Y4PSe3 (I4/mmm)
functional: r²SCAN
mean atomic volume: 23.7 Å³/atom